crystal & space group & system & functional & remark & result & experiment \\
\hline
(101)-oriented triclinic Mn$_{4}$Al$_{11}$ surface & - & - & r2SCAN meta-GGA & - & surface energy 1.5 J/m2 & - \\
Ba3ZnSi3 & Imm2 & - & r2SCAN meta-GGA & - & volume 30 Å³/atom & - \\
CaLa$_{2}$H$_{8}$ & Immm & - & the RPA on formation and cohesion (on r²SCAN's orbitals) & - & RPA formation energy -0.62 eV/atom & - \\
Ag2PdP2O7 & C2/c & - & r²SCAN+rVV10 & - & net spin moment 0.0 μB per atom & - \\
Ti$_{3}$AlO & Cmcm & - & r2SCAN meta-GGA & - & enthalpy of formation -1.4 eV/atom & - \\
Al$_{4}$V$_{2}$O$_{9}$ & P-3c1 & - & HSE06 hybrid DFT & - & volume 9 Å³/atom & - \\
Ti2MnCu & Fm-3m & (110) surface, no spin & r2SCAN meta-GGA & - & surface energy 2.3 J/m2 & - \\
(211)-oriented A15 Ti$_{3}$Hg surface & - & - & r2SCAN meta-GGA & - & work function Φ 3.8 eV & - \\
Lu6Ni2Ga & Immm & (100) surface, no spin & r2SCAN meta-GGA & - & work function Φ 3.0 eV & - \\
HfMn & Fd-3m & - & r2SCAN meta-GGA & the magnetic order is undecided & largest local moment 3.18 μ_B; magnetic polarization J 0.00 T; unsigned degree of spin polarisation at E$_{F}$ 2 % & - \\
SrFe$_{12}$O$_{19}$ & P6$_{3}$/mmc & - & r²SCANh & the magnetic order is undecided & largest local moment 3.95 μ_B; magnetic polarization J 0.68 T; E(lowest non-FM order) − E(FM) -258 meV per magnetic atom & saturation magnetisation 0.461 T (magnetoplumbite) \\
Cs$_{2}$Ag$_{2}$ZrTe$_{4}$ & C222 & - & HSE06+D3 & - & net spin moment 0.0 μB per atom & - \\